At the GGA-PBEsol level, Al_i diffusion along the Σ3 (112)[1-10] symmetric tilt boundary in IrAl (CsCl type) (remark: not checked against measurements) shows a segregation energy from the same defect in bulk IrAl (negative if bound) of -3.08 eV.